Calculations on the neutral He interstitial in Ca5Ga2Al in No. 69 (32-atom simulation cell) with LDA yield a D(E) averaged from about 0.4 eV below to about 0.4 eV above E_F of 0.840 states/eV per atom. Calculations on O substituting for F (2-fold site) in In2AlF6 in No. 12 (4.17% O substitution) with r2SCAN+SOC yield a D(E) averaged from about 0.4 eV below to about 0.4 eV above E_F of 0.022 states/eV per atom. Calculations on Ge6Si3C in No. 119 with GAM yield a D(E) averaged from about 0.4 eV below to about 0.4 eV above E_F of 0.049 states/eV per atom. With rMS-RPBEl, we obtain for Ta2NbWRu2 in Cmmm a D(E) averaged from about 0.4 eV below to about 0.4 eV above E_F of 0.733 states/eV per atom. Calculations on La2Ni3P4 in P-4m2 with LDA yield a D(E) averaged from about 0.4 eV below to about 0.4 eV above E_F of 0.399 states/eV per atom. With r2SCAN, we obtain for Nb substituting for Si in Hf3Si2 in No. 127 (1/12 substitution) a D(E) averaged from about 0.4 eV below to about 0.4 eV above E_F of 0.594 states/eV per atom. With HSE12, we obtain for Mo substituting for vanadium in BaV2P2 in No. 139 (1/10 substitution) a D(E) averaged from about 0.4 eV below to about 0.4 eV above E_F of 0.377 states/eV per atom. Calculations on SrPd4In in F-43m with r2SCAN yield a D(E) averaged from about 0.4 eV below to about 0.4 eV above E_F of 0.420 states/eV per atom. Calculations on TaIr in Pmma with r2SCAN yield a D(E) averaged from about 0.4 eV below to about 0.4 eV above E_F of 0.729 states/eV per atom. Calculations on P substituting for N (site 2 of 3) in Nb3CN2 in No. 187 (1/16 substitution) with HISS yield a D(E) averaged from about 0.4 eV below to about 0.4 eV above E_F of 0.329 states/eV per atom. With vdW-DF2, we obtain for neutral interstitial Sc in Sc8FeCu2 in No. 12 (33-atom simulation cell) a D(E) averaged from about 0.4 eV below to about 0.4 eV above E_F of 0.947 states/eV per atom. With optB88-vdW, we obtain for a neutral Rh-on-Al antisite defect (site 2 of 3) in MgRh4Al3 in No. 123 (32-atom simulation cell) a D(E) averaged from about 0.4 eV below to about 0.4 eV above E_F of 0.356 states/eV per atom. With BEEF-vdW, we obtain for Mg substituting for Mn in MnZnGa2 in No. 123 (1/8 substitution) a D(E) averaged from about 0.4 eV below to about 0.4 eV above E_F of 0.323 states/eV per atom, a spin polarisation near the Fermi level of -0.25 %, a net spin magnetic moment per cell of 3.719 μ_B and a maximum local spin moment of 3.101 μ_B. With HSE06, we obtain for a neutral vacancy on the Ba sublattice in Ba2LaZrO6 in No. 12 (30-atom simulation cell) (remark: doubtful: the cells may differ in a second way, such as a distortion that only some of them made, so their differences needn't come from the stated change) a D(E) averaged from about 0.4 eV below to about 0.4 eV above E_F of 0.637 states/eV per atom. Calculations on P substituting for Se in Y4CuSeS2 in No. 10 (1/4 substitution) with PBEsol yield a D(E) averaged from about 0.4 eV below to about 0.4 eV above E_F of 0.512 states/eV per atom. With r2SCAN, we obtain for ordered W0.5Mo0.5CuAl4 in No. 149 a D(E) averaged from about 0.4 eV below to about 0.4 eV above E_F of 0.547 states/eV per atom.